Calculated properties

* barium vanadium nitride BaVN$_3$ (space group Cmcm, No. 63), (100) surface plane, 8.5 Å thick: MS0 (remark: doubtful: it includes the strain energy of another functional's geometry) E$_{surf}$ 1.22 J m-2
* ordered MgSn$_{0.5}$Si$_{0.5}$N$_2$ (space group I$\bar{4}$2m, No. 121), phosphorus at the nitrogen position, dopant: P, 25%: HSE06 theoretical largest energy gap near the Fermi level 1.035 eV, theoretical energy gap between occupied and unoccupied states 1.035 eV
* ordered YCd$_{0.5}$Zn$_{0.5}$AsO (space group P$\bar{4}$m2, No. 115): LDA directional harmonic mean hole mass ⟨1/m$_h$*⟩⁻¹ 0.266 m0
* ZrCl (zirconium(I) chloride), 2D slab: r2SCAN density of states within about 0.4 eV of the Fermi energy 0.445 states/eV per atom